Q: What does SevenNet-0 (machine-learned potential) give for NaAgTaSbO$_6$ [No. 146]?
A: The energy of mixing from Ag2TaSbO6 and Na2TaSbO6 in the R-3 structure is -0.403 meV/atom.